Computed values

r²SCAN+D3(BJ)+SOC predicts that Mo2Si3C5 in R3m (remark: doubtful: it includes the strain energy of another functional's geometry) has a ΔH_f of 0.1 eV/atom.
DFT (r2SCAN) predicts that orthorhombic NiAuY in Imma (on the lattice of YPtNi) has an average nearest-neighbour interatomic distance of 2.703 Å and a mean bond length between the Au site and its 12 nearest neighbours of 2.845 Å.
PBEsol+SOC gives FrCsPb2F6 in Fm-3m (-2.4% biaxial strain in the (111) plane) a calculated smallest direct gap of 1.750 eV.
PET-MAD-S 1.6 (machine-learned potential) predicts that tetragonal BeTe in P4₂/mnm has a mean κ_lat (T = 300 K) of 21.83 W/(m·K), a κ_L perpendicular to c at room temperature of 17.71 W/(m·K), a phonon thermal conductivity along the c-axis at room temperature of 30.07 W/(m·K) and a direction-averaged lattice contribution to the thermal conductivity at room temperature with every element isotopically pure of 25.76 W/(m·K).
DFT (LDA) gives Ag2InF5 in Immm (remark: doubtful) a m_h* (harmonic average over directions) of 3.555 m0.
rev-vdW-DF2 predicts that tetragonal ordered Mo₀.₅W₀.₅O₃ in P4/n (remark: doubtful) has a m_h* (harmonic average over directions) of 1.868 m0.
DFT (r2SCAN) predicts that hexagonal Pd₃Mo in P6₃/mmc has an ab-plane electron-phonon resistivity at room temperature of 13.66 micro-ohm cm, a c-axis electron-phonon resistivity at room temperature of 99.33 micro-ohm cm, an EPC constant λ of 0.370 and an electron mean free path at room temperature of 6.091 nm.
DFT (r2SCAN) predicts that monoclinic ordered Mg₀.₅Hg₀.₅Te₀.₂₅Se₀.₇₅ in Cm has a mean atomic volume of 29 Å3/atom.
HISS predicts that monoclinic Li₂SrGeS₂Se₂ in C2 has a mean atomic volume of 22 Å3/atom.
DFT (PBEsol) gives trigonal Hg₄CdMgTe₆ in P3m1 a Hill-averaged shear modulus G_H of 13.16 GPa, an aggregate Young's modulus Y (VRH) of 35.63 GPa, a C11 of 63.11 GPa, a C12 of 32.59 GPa, a C13 of 27.48 GPa and a C33 of 64.50 GPa.
DFT (PBEsol) predicts that Ga3NP2 in Imm2 has a mean atomic volume of 17 Å3/atom.
rigid-ion Morse (force field) gives orthorhombic Sr₂BaSiO₅ in Fmmm a bulk modulus B_0 of 65 GPa.
DFT (PBEsol) predicts that SiGe9 in I-4m2 (remark: without LO-TO splitting) has an ω_max(Γ) of 388 cm-1.
SG4 predicts that trigonal IrTlTe₂ in P3̄m1 (remark: without LO-TO splitting) has an ω_max(Γ) of 185 cm-1.
BLYP predicts that Hf2AlN in R-3m has a density of states within about 0.2 eV of the Fermi energy of 0.362 states/eV per atom and a mean Fermi velocity ⟨v_F⟩ of 4.914 10⁵ m/s.
AM05 gives tetragonal Zr₂ScMgC in P4/mmm a density of states within about 0.2 eV of the Fermi energy of 0.634 states/eV per atom.
hybrid DFT (HSE06) predicts that TiPd7 in Fm-3m (+3% biaxial strain in the (001) plane, other dimensions held) has a calculated band gap of 0.0 eV.
SevenNet-0 (machine-learned potential) predicts that tetragonal InAsO₄ in I4̄ has a C44 of 8.92 GPa, a polycrystalline Poisson's ratio ν (Hill average) of 0.232, an isotropic aggregate V_P of 2.415 km s⁻¹, a v_t (polycrystal) of 1.427 km s⁻¹ and a Debye temperature (elastic) of 173.3 K.
MS2 predicts that tetragonal PbCl₂F in I4/mmm (remark: doubtful: it includes the strain energy of another functional's geometry) has a ΔE_mix vs. Fm3̄m PbF₃ and Fm3̄m PbCl₃ of -11.95 meV atom⁻¹.
DFT (PBEsol) predicts that hexagonal TaYN₂ in P6₃/mmc has a bulk modulus B_0 of 264 GPa.
DFT (r2SCAN) predicts that Al2Te4Se in I4/m has a static relative permittivity of 26.
PET-OMAD-S (machine-learned potential) gives cubic Lu₃MgO in Pm3̄m a min. optical phonon freq. at Γ (imag. as negative) of 92.44 cm-1.
DFT (r2SCAN) predicts that BaCdIn3 in I4mm (remark: doubtful) has a (ρλ)_c of 28.58 10⁻¹⁶ Ω m².
DFT (PBEsol) predicts that hexagonal Li₅Na in P6̄2m has a D_calc of 0.701 g/cm³, an average nearest-neighbour interatomic distance of 3.129 Å, a unit-cell edge length a of 5.509 Å, a c lattice constant of 5.199 Å, an average distance between Na and its 12 nearest neighbours of 3.212 Å and an average distance between Li and its 12 nearest neighbours of 3.177 Å.
DFT (r2SCAN) predicts that Ga7P4As3 in R3m (on the lattice of Al7P4As3) has an average nearest-neighbour interatomic distance of 2.388 Å and a mean bond length between the Ga site and its 4 nearest neighbours of 2.409 Å.
DFT (LDA) predicts that Pb4SnS3Te2 in Imm2 has a ΔH_f of -0.5 eV/atom.
PET-OMat-S (machine-learned potential) gives tetragonal Ni₂NbMg in P4/mmm a ΔH_f of -0.1 eV/atom.
DFT (r2SCAN) gives trigonal ordered In₀.₅Al₀.₅P in P3m1 (+1.5% biaxial strain in the (0001) plane) a unit-cell edge length a of 4.068 Å, a c lattice constant of 6.563 Å, a D_calc of 3.597 g/cm³, an average nearest-neighbour interatomic distance of 2.428 Å, a minimum distance from P to its nearest neighbors of 2.368 Å and a longest center-to-vertex distance in the P coordination polyhedron of 2.565 Å.
HSE06+BSE gives tetragonal ordered LiCl₀.₅I₀.₅ in I4̄2d an E_b (lowest direct exciton) of 0.687 eV, an energy of the first bright exciton of 4.820 eV and a refractive index n at 589 nm with electron-hole interaction of 1.917.
SCAN+rVV10 predicts that trigonal V₂Na₂MgBaO₈ in P3̄ has a mean atomic volume of 13 Å3/atom.
PBEsol+D3(BJ) gives cubic Zn₃CuTe₄ in P4̄3m (-1% biaxial strain in the (110) plane) a density of states within about 0.2 eV of the Fermi energy of 0.486 states/eV per atom.
DFT (r2SCAN) predicts that cubic CuAgSb in F4̄3m (-4.5% biaxial strain in the (001) plane) has a D_calc of 8.547 g/cm³, an average nearest-neighbour interatomic distance of 2.652 Å, a minimum distance from Sb to its nearest neighbors of 2.652 Å, a longest center-to-vertex distance in the Sb coordination polyhedron of 2.652 Å and an out-of-plane strain normal to (001) of 6.962 %.